Formula, Case, Theory, Isotropic part of the nitrogen-14 hyperfine tensor [MHz], ¹⁴N dipolar HFCC A_dip (A∥ = A_iso + 2A_dip) [MHz], ¹⁴N nuclear quadrupole coupling constant [MHz], ∫(ρ↑ − ρ↓) dV over the atom's Voronoi cell [electrons]
wurtzite aluminum nitride, "complex formed by a Mg substitutional on Al and a N-site vacancy, charge +1, spin 1/2, about Cs symmetry, nucleus: N with 4 Al at 1.84 to 1.92 Å, 1.84 Å from the atom with the most spin, mean of 2 alike", DD-PBE0 on HSE06 geometries, 4.58, 1.28, 0.34, 0.025